Simulation summary

compound	space group	system	functional	result
Cu2AuPd2	-	(001)-oriented film, ~9 Å thick ({110} of the parent tetragonal lattice), outermost Pd replaced by Zn	DFT (PBEsol)	nearest-neighbor distance averaged over all atoms 2.522 Å; geometric thickness (center to center of the outermost atoms) 7.179 Å; minimum distance d_min from a substitution site to any atom in the rest of the slab 2.474 Å
NbTaIn2N4	No. 187	-	DFT (PBEsol)	formation energy -0.47 eV/atom